Relaxed structures from a DFT study of interstitial H at the Σ5 (210)[001] symmetric tilt grain boundary in diamond-cubic Si

They can include metastable forms and reference structures, such as a clean host or a free molecule. Learned potentials proposed many of the starting structures, and made any amorphous part.

A periodic cell (HSi144, charge +1), relaxed in r2SCAN:
145
Lattice="8.1664 6.0868 0 -8.1664 6.0868 0 0 0 29.2771" pbc="T T T"
Si -3.021 3.02 0.447
Si -0.299 9.108 0.448
Si 2.422 3.022 0.451
Si -1.21 4.399 1.206
Si 4.233 4.401 1.206
Si 1.513 10.487 1.205
Si 0.179 0.198 1.554
Si -2.543 6.284 1.555
Si 2.901 6.285 1.556
Si 1.452 1.997 2.309
Si -1.268 8.084 2.307
Si 4.176 8.084 2.308
Si 0.081 3.761 3.026
Si -2.64 9.849 3.023
Si 2.804 9.848 3.024
Si -3.963 5.633 3.394
Si 1.481 5.632 3.395
Si 6.926 5.633 3.394
Si -5.315 7.438 4.088
Si 0.13 7.438 4.088
Si 5.574 7.438 4.089
Si -1.279 3.171 4.809
Si 4.165 3.172 4.804
Si 1.444 9.258 4.807
Si -2.633 5.036 5.271
Si 2.812 5.036 5.271
Si 0.09 11.123 5.27
Si -6.697 6.832 5.91
Si -1.251 6.831 5.909
Si 4.192 6.832 5.911
Si 0.118 2.557 6.588
Si -2.603 8.645 6.58
Si 2.84 8.644 6.587
Si -3.982 4.424 7.106
Si 1.463 4.423 7.106
Si -1.261 10.511 7.104
Si -5.349 6.228 7.749
Si 0.097 6.228 7.749
Si 5.54 6.228 7.751
Si -1.259 1.943 8.397
Si -3.98 8.032 8.386
Si 1.464 8.031 8.396
Si -2.602 3.811 8.914
Si 2.845 3.81 8.914
Si 0.119 9.898 8.912
Si -6.696 5.622 9.587
Si -1.246 5.622 9.588
Si 4.197 5.622 9.593
Si 0.094 1.332 10.232
Si -2.625 7.423 10.215
Si 2.817 7.42 10.231
Si -3.993 3.196 10.696
Si 1.453 3.194 10.694
Si -1.272 9.284 10.694
Si -5.313 5.015 11.408
Si 0.144 5.016 11.406
Si 5.58 5.017 11.416
Si -3.962 6.827 12.078
Si 1.492 6.822 12.111
Si 6.936 6.819 12.112
Si -2.629 2.603 12.478
Si 2.81 2.608 12.483
Si 0.094 8.696 12.476
Si -1.243 4.359 13.185
Si 4.184 4.372 13.199
Si 1.463 10.461 13.198
Si -2.526 6.168 13.885
Si -7.98 6.17 13.96
Si 2.914 6.175 13.955
Si 1.529 1.962 14.31
Si -1.201 8.054 14.293
Si 4.254 8.057 14.305
Si -0.284 3.347 15.064
Si -3.007 9.435 15.058
Si 2.444 9.44 15.055
Si -2.096 1.973 15.829
Si -4.801 8.048 15.826
Si 0.634 8.056 15.805
Si -3.492 6.125 16.068
Si 1.97 6.173 16.176
Si 7.4 6.173 16.177
Si -4.759 4.363 16.934
Si 0.717 4.352 16.921
Si -2.058 10.465 16.926
Si -0.63 8.742 17.628
Si -3.387 2.603 17.651
Si 2.068 2.576 17.652
Si -1.853 6.731 17.723
Si 0.636 0.736 18.032
Si 3.373 6.826 18.028
Si -6.162 5.028 18.717
Si -0.668 4.97 18.728
Si 4.736 5.029 18.73
H -3.008 7.059 18.793
Si -2.049 3.198 19.447
Si 3.346 3.27 19.462
Si 0.699 9.284 19.453
Si -0.68 1.342 19.919
Si 2.058 7.426 19.916
Si -3.606 7.521 20.224
Si -4.847 5.581 20.61
Si 6.1 5.638 20.564
Si 0.65 5.657 20.568
Si -3.419 3.812 21.25
Si -0.695 9.926 21.231
Si 1.977 3.841 21.27
Si 0.651 1.954 21.768
Si 3.39 8.037 21.764
Si -2.011 8.065 21.826
Si -6.165 6.234 22.447
Si -0.684 6.224 22.425
Si 4.76 6.236 22.412
Si -2.06 4.428 23.068
Si 3.382 4.443 23.063
Si 0.651 10.507 23.075
Si -0.715 2.562 23.586
Si 2.015 8.649 23.578
Si -3.449 8.663 23.604
Si -4.791 6.836 24.266
Si 0.662 6.84 24.262
Si 6.097 6.837 24.26
Si -3.408 5.041 24.903
Si 2.038 5.042 24.905
Si -0.694 11.127 24.908
Si 0.683 3.176 25.364
Si -2.043 9.265 25.38
Si 3.404 9.262 25.363
Si -6.172 7.443 26.088
Si -0.725 7.441 26.084
Si 4.718 7.442 26.084
Si -7.524 5.636 26.779
Si -2.078 5.637 26.779
Si 3.365 5.64 26.782
Si -0.678 3.765 27.147
Si 2.043 9.852 27.147
Si 4.758 3.766 27.157
Si -2.049 2 27.864
Si -4.774 8.085 27.87
Si 0.673 8.088 27.865
Si -3.497 6.286 28.62
Si 1.945 6.288 28.622
Si 7.391 6.287 28.619
Si -4.83 4.401 28.965
Si 0.613 4.402 28.966
Si -2.108 10.49 28.968

A periodic cell (HSi144, charge +1), relaxed in r2SCAN:
145
Lattice="8.1664 6.0868 0 -8.1664 6.0868 0 0 0 29.2771" pbc="T T T"
Si -0.005 8.97 -0.003
Si -0.92 4.267 0.751
Si 4.523 4.264 0.755
Si 1.803 10.352 0.755
Si -7.701 6.148 1.097
Si -2.253 6.15 1.101
Si 3.19 6.149 1.102
Si 1.734 1.868 1.84
Si -0.982 7.949 1.857
Si 4.463 7.95 1.855
Si 0.368 3.63 2.57
Si -2.354 9.712 2.574
Si 3.092 9.714 2.574
Si -3.676 5.5 2.94
Si 1.768 5.5 2.942
Si 7.209 5.5 2.937
Si -5.032 7.311 3.61
Si 0.412 7.303 3.64
Si 5.857 7.304 3.638
Si -0.998 3.043 4.35
Si -3.724 9.124 4.352
Si 1.726 9.125 4.355
Si -2.349 4.907 4.821
Si 3.092 4.903 4.821
Si 0.368 10.987 4.813
Si -6.43 6.719 5.419
Si -0.964 6.699 5.469
Si 4.473 6.698 5.46
Si 0.393 2.438 6.134
Si -2.338 8.5 6.134
Si 3.119 8.509 6.135
Si -1.006 10.378 6.635
Si -3.705 4.288 6.652
Si 1.75 4.292 6.663
Si -5.047 6.128 7.231
Si 0.381 6.093 7.314
Si 5.808 6.098 7.309
Si -1.008 1.837 7.932
Si -3.693 7.908 7.973
Si 1.763 7.89 7.955
Si 0.344 9.707 8.447
Si -2.33 3.71 8.474
Si 3.123 3.683 8.479
Si -6.636 5.588 8.855
Si -0.945 5.489 9.168
Si 4.482 5.49 9.162
Si 0.313 1.259 9.798
Si -2.334 7.276 9.807
Si 3.091 7.277 9.812
H -5.7 5.31 10.121
Si -3.654 3.006 10.276
Si 1.752 3.061 10.272
Si -0.993 9.151 10.289
Si 0.428 4.874 11
Si 5.852 4.881 10.997
Si -4.785 4.772 11.315
Si 1.787 6.674 11.701
Si 7.232 6.658 11.704
Si -3.587 6.732 11.755
Si -2.315 2.451 12.091
Si 3.093 2.464 12.075
Si 0.389 8.544 12.06
Si -0.95 4.228 12.796
Si 4.474 4.229 12.791
Si 1.736 10.29 12.866
Si -7.682 6.039 13.56
Si -2.191 6.039 13.588
Si 3.199 6.027 13.551
Si 1.823 1.828 13.905
Si -0.88 7.937 13.908
Si 4.543 7.904 13.903
Si 0.012 3.206 14.663
Si -2.711 9.3 14.654
Si 2.742 9.275 14.703
Si -1.801 1.829 15.422
Si -4.517 7.917 15.419
Si 0.923 7.909 15.441
Si -3.181 6.038 15.783
Si 2.256 6.024 15.771
Si 7.698 6.032 15.775
Si -4.452 4.237 16.54
Si 0.98 4.228 16.526
Si -1.746 10.319 16.522
Si -3.086 2.465 17.247
Si 2.357 2.467 17.24
Si -0.374 8.558 17.25
Si -7.21 6.683 17.612
Si -1.768 6.685 17.624
Si 3.675 6.683 17.612
Si -5.86 4.88 18.313
Si -0.415 4.877 18.309
Si 5.027 4.878 18.307
Si -1.728 3.057 19.03
Si 3.713 3.058 19.027
Si 0.991 9.147 19.03
Si -0.374 1.193 19.49
Si -3.1 7.282 19.496
Si 2.345 7.281 19.489
Si -4.48 5.485 20.135
Si 0.965 5.484 20.131
Si 6.409 5.485 20.129
Si -3.127 3.672 20.807
Si 2.317 3.672 20.806
Si -0.405 9.76 20.808
Si 0.973 1.806 21.326
Si -1.749 7.894 21.329
Si 3.694 7.893 21.325
Si -5.828 6.089 21.972
Si -0.383 6.089 21.97
Si 5.061 6.089 21.969
Si -1.752 4.286 22.616
Si 3.693 4.286 22.615
Si 0.971 10.373 22.617
Si -0.408 2.419 23.133
Si -3.13 8.506 23.135
Si 2.314 8.505 23.134
Si -4.484 6.694 23.811
Si 0.96 6.694 23.811
Si 6.404 6.694 23.809
Si -3.105 4.897 24.45
Si 2.34 4.897 24.449
Si -0.383 10.985 24.45
Si 0.984 3.034 24.913
Si -1.737 9.121 24.915
Si 3.706 9.121 24.914
Si -5.87 7.3 25.63
Si -0.425 7.3 25.632
Si 5.019 7.3 25.631
Si -7.223 5.496 26.326
Si -1.78 5.496 26.327
Si 3.666 5.496 26.327
Si -0.381 3.624 26.693
Si -3.102 9.71 26.695
Si 2.342 9.711 26.695
Si -1.754 1.861 27.412
Si -4.476 7.947 27.41
Si 0.969 7.949 27.413
Si -3.204 6.147 28.165
Si 2.242 6.149 28.165
Si 7.684 6.145 28.162
Si -4.537 4.264 28.516
Si 0.906 4.268 28.511
Si -1.816 10.349 28.517
Si -2.727 2.884 29.273
Si 2.715 2.888 29.264

A periodic cell (HSi144, charge +1), relaxed in r2SCAN:
145
Lattice="8.1664 6.0868 0 -8.1664 6.0868 0 0 0 29.2771" pbc="T T T"
Si -2.725 2.887 0.015
Si 2.719 2.886 0.017
Si -0.003 8.973 0.018
Si -0.916 4.266 0.775
Si 4.529 4.265 0.775
Si 1.807 10.354 0.774
Si -2.249 6.15 1.123
Si 3.196 6.149 1.122
Si -7.692 6.151 1.121
Si 1.747 1.863 1.877
Si -0.976 7.95 1.876
Si 4.47 7.95 1.874
Si 0.375 3.627 2.593
Si -2.347 9.714 2.593
Si 3.099 9.715 2.589
Si -3.67 5.5 2.962
Si 1.774 5.499 2.961
Si 7.22 5.499 2.959
Si -5.023 7.304 3.658
Si 0.421 7.304 3.655
Si 5.869 7.304 3.652
Si -0.987 3.038 4.376
Si -3.709 9.125 4.375
Si 1.734 9.127 4.367
Si -2.341 4.903 4.839
Si 3.103 4.902 4.837
Si 0.382 10.991 4.835
Si -6.405 6.699 5.48
Si -0.961 6.699 5.477
Si 4.486 6.699 5.471
Si 3.136 8.514 6.138
Si 0.408 2.424 6.156
Si -2.314 8.511 6.155
Si -3.693 4.293 6.674
Si 1.752 4.292 6.672
Si -0.968 10.379 6.67
Si -5.06 6.097 7.322
Si 0.384 6.095 7.317
Si 5.832 6.098 7.31
Si 1.755 7.904 7.938
Si -0.97 1.813 7.966
Si -3.69 7.9 7.965
Si -2.316 3.679 8.483
Si 3.13 3.679 8.48
Si 0.418 9.768 8.472
Si 4.487 5.491 9.149
Si -6.403 5.493 9.165
Si -0.968 5.493 9.156
Si 0.38 1.203 9.803
Si -2.345 7.289 9.805
Si 3.117 7.303 9.763
Si -0.97 9.146 10.249
Si -3.702 3.073 10.273
Si 1.738 3.066 10.261
Si 5.9 4.891 10.949
Si -5.025 4.886 10.992
Si 0.407 4.874 10.977
Si 1.732 6.718 11.602
Si -3.671 6.69 11.686
Si 7.23 6.696 11.693
Si -2.335 2.487 12.058
Si 3.084 2.467 12.051
Si 0.364 8.589 12.062
Si 4.526 4.189 12.72
Si -0.972 4.258 12.787
Si 1.754 10.337 12.786
Si 3.347 6.114 13.227
Si -2.268 6.044 13.541
Si -7.691 6.05 13.546
Si 1.809 1.853 13.894
Si -0.934 7.929 13.876
Si 4.554 7.968 13.909
Si -0.001 3.237 14.653
H 2.717 5.563 14.655
Si -2.73 9.324 14.657
Si 2.717 9.311 14.655
Si -1.798 1.843 15.434
Si -4.541 7.94 15.416
Si 0.88 7.969 15.401
Si 7.703 6.045 15.769
Si -3.207 6.051 15.764
Si 2.087 6.115 16.083
Si -4.485 4.251 16.524
Si -1.76 10.346 16.522
Si 0.908 4.19 16.59
Si -3.095 2.503 17.247
Si 2.352 2.468 17.259
Si -0.396 8.575 17.252
Si -7.226 6.691 17.624
Si -1.795 6.698 17.618
Si 3.703 6.719 17.708
Si -5.872 4.888 18.318
Si 5.028 4.876 18.333
Si -0.465 4.893 18.361
Si 3.698 3.068 19.049
Si 0.972 9.162 19.037
Si -1.76 3.061 19.06
Si -0.386 1.204 19.505
Si -3.111 7.292 19.507
Si 2.319 7.305 19.547
Si -4.494 5.495 20.145
Si 0.948 5.493 20.162
Si 6.404 5.495 20.154
Si -3.148 3.683 20.838
Si 2.306 3.682 20.83
Si -0.414 9.768 20.827
Si 0.96 1.815 21.345
Si -1.76 7.902 21.344
Si 3.682 7.906 21.372
Si -5.836 6.099 21.988
Si -0.396 6.1 22
Si 5.053 6.097 21.993
Si -1.761 4.294 22.64
Si 3.685 4.294 22.638
Si 0.964 10.382 22.636
Si -0.416 2.427 23.155
Si -3.137 8.514 23.155
Si 2.301 8.517 23.172
Si -4.49 6.701 23.83
Si 0.952 6.701 23.839
Si 6.399 6.702 23.833
Si -3.111 4.906 24.475
Si 2.335 4.905 24.473
Si -0.388 10.992 24.471
Si 0.981 3.04 24.935
Si -1.742 9.127 24.934
Si 3.704 9.128 24.943
Si -5.872 7.306 25.652
Si -0.431 7.306 25.658
Si 5.016 7.305 25.655
Si -7.225 5.501 26.348
Si 3.664 5.501 26.349
Si -1.782 5.501 26.351
Si -0.382 3.629 26.717
Si -3.104 9.716 26.717
Si 2.339 9.717 26.721
Si -1.752 1.864 27.434
Si -4.475 7.951 27.433
Si 0.969 7.951 27.436
Si -3.202 6.151 28.189
Si 2.242 6.15 28.188
Si 7.687 6.151 28.187
Si -4.534 4.268 28.537
Si 0.909 4.266 28.536
Si -1.812 10.353 28.535

A periodic cell (HSi144, charge +1), relaxed in r2SCAN:
145
Lattice="8.1664 6.0868 0 -8.1664 6.0868 0 0 0 29.2771" pbc="T T T"
Si -0.939 4.251 0.74
Si 4.505 4.25 0.742
Si 1.783 10.338 0.741
Si -7.716 6.135 1.088
Si -2.272 6.135 1.087
Si 3.173 6.135 1.087
Si 1.724 1.849 1.842
Si -0.997 7.935 1.841
Si 4.446 7.936 1.841
Si 0.353 3.612 2.559
Si -2.368 9.698 2.559
Si 3.075 9.699 2.559
Si -3.692 5.484 2.928
Si 1.752 5.484 2.927
Si 7.196 5.484 2.929
Si -5.045 7.288 3.623
Si 0.399 7.289 3.622
Si 5.842 7.289 3.623
Si -1.01 3.022 4.341
Si -3.73 9.107 4.342
Si 1.712 9.109 4.342
Si -2.364 4.886 4.805
Si 3.084 4.886 4.801
Si 0.356 10.972 4.807
Si -6.429 6.682 5.444
Si -0.984 6.682 5.445
Si 4.46 6.684 5.446
Si 0.385 2.407 6.121
Si -2.335 8.495 6.126
Si 3.105 8.495 6.124
Si -3.713 4.272 6.641
Si 1.734 4.272 6.634
Si -0.992 10.363 6.646
Si -5.085 6.072 7.284
Si 0.373 6.08 7.278
Si 5.804 6.078 7.286
Si -0.991 1.792 7.931
Si -3.725 7.877 7.929
Si 1.73 7.887 7.938
Si 3.115 3.668 8.445
Si -2.34 3.657 8.452
Si 0.381 9.753 8.461
Si -6.425 5.482 9.13
Si -0.975 5.468 9.111
Si 4.46 5.476 9.128
Si -2.331 7.281 9.736
Si 0.341 1.175 9.782
Si 3.072 7.259 9.774
Si -3.72 3.017 10.234
Si 1.659 3.081 10.184
Si -0.999 9.146 10.258
Si -5.071 4.807 10.952
Si 0.379 4.904 10.966
Si 5.833 4.875 10.953
Si -3.465 6.385 11.606
Si 1.758 6.69 11.668
Si 7.183 6.678 11.663
Si -2.377 2.461 12.042
H -4.391 7.6 12.015
Si 0.354 8.556 12.044
Si 2.821 2.805 12.14
Si -0.963 4.191 12.766
Si 4.475 4.31 12.793
Si 1.721 10.324 12.776
Si -7.74 6.036 13.503
Si 3.16 6.081 13.539
Si -2.2 5.985 13.584
Si 1.735 1.835 13.932
Si -0.93 7.923 13.867
Si 4.502 7.953 13.877
Si -2.753 9.291 14.627
Si 2.688 9.317 14.645
Si -0.055 3.212 14.682
Si -1.861 1.829 15.41
Si -4.558 7.914 15.388
Si 0.881 7.933 15.401
Si 7.656 6.036 15.736
Si -3.23 6.026 15.761
Si 2.215 6.049 15.752
Si -4.509 4.233 16.515
Si 0.947 4.247 16.515
Si -1.785 10.321 16.494
Si -3.138 2.47 17.234
Si 2.318 2.471 17.215
Si -0.41 8.563 17.22
Si -7.255 6.689 17.584
Si -1.804 6.689 17.596
Si 3.631 6.687 17.599
Si -5.904 4.887 18.292
Si -0.453 4.884 18.295
Si 4.989 4.881 18.282
Si -1.769 3.062 19.01
Si 3.677 3.06 19.003
Si 0.95 9.15 19.007
Si -0.414 1.197 19.467
Si -3.136 7.283 19.473
Si 2.304 7.285 19.475
Si -4.517 5.487 20.113
Si 0.928 5.487 20.118
Si 6.373 5.485 20.106
Si -3.163 3.674 20.79
Si 2.283 3.673 20.785
Si -0.442 9.761 20.788
Si 0.939 1.805 21.305
Si -1.783 7.893 21.308
Si 3.659 7.894 21.308
Si 5.028 6.088 21.949
Si -5.861 6.089 21.954
Si -0.418 6.089 21.957
Si -1.785 4.284 22.599
Si 3.661 4.284 22.595
Si 0.938 10.371 22.598
Si -0.44 2.417 23.115
Si -3.162 8.504 23.117
Si 2.282 8.504 23.118
Si -4.514 6.691 23.794
Si 0.931 6.691 23.795
Si 6.374 6.69 23.79
Si -3.135 4.894 24.435
Si 2.311 4.893 24.432
Si -0.412 10.98 24.433
Si 0.957 3.028 24.896
Si -1.765 9.115 24.898
Si 3.678 9.115 24.898
Si -5.897 7.294 25.616
Si -0.452 7.294 25.617
Si 4.992 7.293 25.614
Si -7.249 5.488 26.311
Si -1.804 5.488 26.312
Si 3.64 5.488 26.309
Si -0.405 3.616 26.68
Si -3.128 9.703 26.681
Si 2.316 9.703 26.681
Si -1.777 1.851 27.396
Si -4.499 7.938 27.397
Si 0.946 7.938 27.398
Si -3.225 6.137 28.151
Si 2.219 6.136 28.15
Si 7.663 6.137 28.152
Si -4.559 4.253 28.501
Si 0.886 4.252 28.5
Si -1.836 10.339 28.501
Si -2.749 2.872 29.257
Si 2.696 2.872 29.259
Si -0.026 8.959 29.258

A periodic cell (HSi144, charge +1), relaxed in r2SCAN:
145
Lattice="8.1664 6.0868 0 -8.1664 6.0868 0 0 0 29.2771" pbc="T T T"
Si -0.918 4.263 0.667
Si 4.525 4.265 0.666
Si 1.805 10.35 0.668
Si -7.697 6.147 1.014
Si -2.251 6.147 1.015
Si 3.192 6.149 1.015
Si 1.741 1.862 1.766
Si -0.98 7.948 1.768
Si 4.465 7.948 1.768
Si 0.371 3.626 2.486
Si -2.35 9.714 2.481
Si 3.094 9.712 2.487
Si -3.674 5.497 2.854
Si 1.768 5.499 2.852
Si 7.214 5.498 2.854
Si -5.03 7.301 3.545
Si 0.416 7.303 3.549
Si 5.86 7.302 3.55
Si -0.993 3.037 4.268
Si -3.722 9.126 4.255
Si 1.729 9.123 4.268
Si -2.348 4.901 4.731
Si 3.095 4.904 4.728
Si 0.374 10.987 4.73
Si -6.414 6.7 5.367
Si -0.968 6.698 5.371
Si 4.476 6.699 5.372
Si 0.4 2.424 6.048
Si -2.324 8.514 6.028
Si 3.122 8.509 6.049
Si -3.701 4.29 6.565
Si 1.744 4.293 6.563
Si -0.984 10.377 6.56
Si -5.07 6.093 7.206
Si 0.38 6.097 7.211
Si 5.819 6.094 7.213
Si -3.713 7.913 7.83
Si -0.98 1.811 7.856
Si 1.749 7.897 7.863
Si -2.325 3.677 8.375
Si 3.117 3.69 8.377
Si 0.387 9.756 8.369
Si -6.443 5.492 9.027
Si -0.968 5.485 9.048
Si 4.482 5.49 9.059
Si -2.314 7.317 9.636
Si 0.359 1.204 9.7
Si 3.1 7.283 9.701
Si 1.696 3.088 10.142
Si -3.705 3.059 10.162
Si -0.978 9.169 10.182
Si -5.09 4.837 10.848
Si 0.408 4.912 10.882
Si 5.856 4.892 10.892
Si -3.874 6.781 11.293
Si 1.795 6.684 11.593
Si 7.214 6.694 11.589
Si -2.371 2.468 11.969
Si 3.029 2.546 11.957
Si 0.391 8.545 11.957
Si -0.926 4.176 12.676
Si 4.483 4.242 12.689
H -3.192 6.38 12.725
Si 1.742 10.324 12.696
Si -7.71 6.032 13.44
Si 3.198 6.037 13.453
Si 1.829 1.799 13.798
Si -1.969 5.937 13.76
Si 4.535 7.92 13.804
Si -0.859 7.967 13.822
Si 0.026 3.182 14.573
Si -2.717 9.294 14.554
Si 2.747 9.322 14.559
Si -1.807 1.825 15.323
Si -4.507 7.899 15.315
Si 0.948 7.95 15.35
Si 2.257 6.04 15.672
Si 7.695 6.028 15.669
Si -3.179 6.031 15.804
Si 0.987 4.235 16.428
Si -1.751 10.317 16.426
Si -4.468 4.215 16.458
Si 2.361 2.462 17.138
Si -3.085 2.455 17.155
Si -0.366 8.569 17.162
Si -7.216 6.682 17.514
Si 3.672 6.679 17.523
Si -1.742 6.697 17.593
Si -5.865 4.882 18.228
Si -0.402 4.867 18.229
Si 5.025 4.874 18.215
Si -1.731 3.054 18.941
Si 3.711 3.055 18.933
Si 0.99 9.15 18.95
Si -0.374 1.191 19.398
Si -3.101 7.288 19.437
Si 2.345 7.281 19.401
Si 6.407 5.484 20.039
Si -4.48 5.484 20.05
Si 0.972 5.482 20.05
Si -3.127 3.67 20.72
Si 2.321 3.668 20.719
Si -0.408 9.762 20.727
Si 0.972 1.804 21.238
Si 3.693 7.892 21.239
Si -1.747 7.898 21.261
Si -5.828 6.089 21.888
Si -0.382 6.087 21.887
Si 5.061 6.088 21.88
Si -1.752 4.285 22.53
Si 3.695 4.284 22.529
Si 0.97 10.374 22.534
Si -0.408 2.417 23.046
Si 2.313 8.505 23.047
Si -3.131 8.507 23.061
Si -4.485 6.694 23.728
Si 0.961 6.693 23.726
Si 6.404 6.693 23.723
Si -3.105 4.896 24.364
Si 2.341 4.896 24.363
Si -0.383 10.985 24.367
Si 0.985 3.033 24.827
Si -1.736 9.121 24.836
Si 3.706 9.12 24.828
Si -5.87 7.299 25.548
Si -0.424 7.298 25.547
Si 5.019 7.298 25.544
Si -7.223 5.495 26.243
Si -1.779 5.494 26.241
Si 3.666 5.495 26.241
Si -0.38 3.622 26.608
Si -3.102 9.71 26.613
Si 2.342 9.71 26.609
Si -1.753 1.86 27.326
Si -4.475 7.946 27.328
Si 0.97 7.947 27.328
Si -3.202 6.145 28.079
Si 2.243 6.146 28.079
Si 7.686 6.146 28.079
Si -4.536 4.262 28.429
Si 0.908 4.263 28.427
Si -1.813 10.351 28.43
Si -2.726 2.882 29.186
Si 2.718 2.883 29.186
Si -0.004 8.969 29.187

A periodic cell (HSi144, charge +1), relaxed in r2SCAN:
145
Lattice="8.1664 6.0868 0 -8.1664 6.0868 0 0 0 29.2771" pbc="T T T"
Si -2.791 2.859 0.048
Si 2.655 2.86 0.046
Si -0.069 8.945 0.049
Si -0.983 4.241 0.804
Si 4.463 4.24 0.807
Si 1.74 10.325 0.808
Si -7.759 6.124 1.153
Si -2.315 6.125 1.154
Si 3.131 6.126 1.152
Si 1.683 1.836 1.903
Si -1.042 7.925 1.909
Si 4.403 7.926 1.908
Si 0.317 3.604 2.616
Si -2.412 9.69 2.626
Si 3.032 9.69 2.627
Si -3.734 5.474 2.994
Si 1.711 5.478 2.991
Si 7.153 5.475 2.994
Si -5.086 7.281 3.685
Si 0.357 7.28 3.689
Si 5.8 7.279 3.689
Si -1.049 3.017 4.392
Si -3.774 9.101 4.409
Si 1.671 9.101 4.41
Si -2.398 4.879 4.866
Si 3.037 4.88 4.868
Si 0.316 10.966 4.87
Si -6.467 6.674 5.507
Si -1.022 6.675 5.513
Si 4.413 6.678 5.511
Si 0.357 2.414 6.169
Si -2.377 8.487 6.188
Si 3.059 8.488 6.195
Si -3.743 4.258 6.698
Si 1.692 4.28 6.71
Si -1.032 10.353 6.705
Si -5.094 6.072 7.326
Si 5.758 6.062 7.348
Si 0.314 6.074 7.361
Si -1.081 1.816 7.946
Si -3.743 7.879 8.005
Si 1.684 7.875 8.009
Si -2.397 3.677 8.542
Si 3.097 3.679 8.503
Si 0.327 9.737 8.523
Si -6.412 5.418 9.164
Si -1.026 5.476 9.21
Si 4.424 5.494 9.205
Si 0.513 1.271 9.549
Si -2.413 7.267 9.854
Si 3.017 7.263 9.857
Si -3.791 3.035 10.32
Si 1.728 3.107 10.311
Si -1.043 9.122 10.326
H -0.082 0.81 10.981
Si 5.742 4.807 11.045
Si 0.338 4.867 11.043
Si -5.096 4.865 11.056
Si -3.728 6.66 11.741
Si 1.702 6.663 11.745
Si 6.928 6.568 12.048
Si 3.006 2.414 12.121
Si -2.461 2.492 12.145
Si 0.295 8.528 12.122
Si -1.034 4.215 12.847
Si 1.667 10.287 12.839
Si 4.357 4.189 12.852
Si -2.325 6.01 13.596
Si 3.105 6.01 13.597
Si -7.767 5.962 13.704
Si 1.709 1.798 13.947
Si -0.996 7.896 13.944
Si 4.441 7.893 13.967
Si -0.084 3.185 14.715
Si -2.808 9.271 14.709
Si 2.631 9.277 14.717
Si -1.89 1.804 15.48
Si -4.62 7.886 15.462
Si 0.822 7.894 15.468
Si -3.277 6.007 15.814
Si 2.162 6.013 15.818
Si 7.601 6.005 15.887
Si -4.554 4.212 16.575
Si 0.892 4.209 16.574
Si -1.848 10.283 16.587
Si -3.184 2.447 17.297
Si 2.266 2.445 17.29
Si -0.461 8.528 17.295
Si -7.295 6.664 17.694
Si -1.86 6.656 17.661
Si 3.584 6.66 17.663
Si -5.944 4.852 18.365
Si -0.504 4.854 18.357
Si 4.932 4.854 18.367
Si -1.817 3.035 19.079
Si 3.623 3.031 19.079
Si 0.903 9.12 19.077
Si -3.184 7.256 19.541
Si 2.259 7.257 19.542
Si -0.465 1.173 19.558
Si -4.561 5.459 20.186
Si 0.88 5.46 20.18
Si 6.323 5.459 20.185
Si -3.208 3.648 20.861
Si 2.232 3.647 20.859
Si -0.488 9.735 20.859
Si 0.89 1.783 21.387
Si -1.831 7.867 21.376
Si 3.613 7.868 21.377
Si -5.907 6.065 22.024
Si -0.463 6.065 22.022
Si 4.98 6.065 22.025
Si -1.829 4.261 22.669
Si 3.614 4.26 22.666
Si 0.892 10.348 22.667
Si -0.486 2.395 23.193
Si -3.208 8.481 23.185
Si 2.237 8.481 23.186
Si -4.559 6.669 23.863
Si 0.885 6.669 23.862
Si 6.328 6.669 23.864
Si -3.179 4.873 24.503
Si 2.265 4.873 24.502
Si -0.457 10.96 24.502
Si 0.912 3.009 24.969
Si -1.811 9.095 24.964
Si 3.633 9.096 24.966
Si -5.941 7.275 25.685
Si -0.497 7.275 25.684
Si 4.947 7.276 25.685
Si -7.293 5.47 26.379
Si -1.849 5.471 26.379
Si 3.595 5.47 26.378
Si -3.171 9.686 26.748
Si 2.273 9.686 26.749
Si -0.45 3.6 26.75
Si -1.821 1.835 27.466
Si -4.542 7.922 27.464
Si 0.901 7.922 27.465
Si -3.269 6.122 28.218
Si 2.176 6.123 28.217
Si 7.619 6.122 28.218
Si -4.602 4.238 28.568
Si 0.844 4.239 28.567
Si -1.879 10.324 28.567
